Computed values

- amorphous InGaZnO4 of low density (5.24 g/cm³), O atom (neighbours Ga at 1.88 Å (which has 4 O), Zn at 1.98 Å (4 O), In at 2.24 Å (7 O); 2.75 Å from the defect) at an O vacancy (charge +1; the missing O was bonded to 1 In, 2 Ga and 1 Zn; nearest metals Ga at 1.8 Å, Ga at 1.9 Å, In at 2.7 Å, Zn at 2.9 Å and Zn at 3.7 Å): DFT-r2SCAN (remark: a learned potential made the glass; this form is never the stable one in HSE06) Ns↑ − Ns↓ in the atom's PAW sphere 0.003 electrons, p-orbital spin population in the atom's PAW sphere 0.061 electrons
- a-GaZnO (Ga:Zn = 1:5), O atom (neighbours Ga at 1.83 Å (which has 3 O), Zn at 1.99 Å (4 O), Zn at 2.06 Å (4 O), Zn at 2.11 Å (4 O); 3.25 Å from the defect) at an O vacancy (charge +1; the missing O was bonded to 1 Ga and 3 Zn; nearest metals Ga at 1.8 Å, Zn at 2.3 Å, Zn at 2.3 Å, Zn at 2.4 Å and Zn at 3.5 Å): DFT-r2SCAN (remark: a learned potential made the glass; this form is never the stable one in HSE06) Ns↑ − Ns↓ in the atom's PAW sphere 0.003 electrons, p-orbital spin population in the atom's PAW sphere 0.040 electrons
- a-InZnO (In:Zn = 1:3), Zn atom (neighbours O at 2.01, 2.02, 2.02 and 2.11 Å; H at 1.80 Å; nearest metal Zn at 2.77 Å; 1.8 Å from the defect) at interstitial H (charge 0; as H on metal; nearest metals Zn at 1.8 Å, Zn at 1.8 Å, Zn at 2.4 Å, Zn at 3.0 Å and Zn at 3.1 Å): DFT-r2SCAN (remark: a learned potential made the glass; the structure isn't a minimum in HSE06; this form is never the stable one in HSE06) Ns↑ − Ns↓ in the atom's PAW sphere -0.003 electrons, p-orbital spin population in the atom's PAW sphere 0.013 electrons, d-orbital spin population in the atom's PAW sphere 0.043 electrons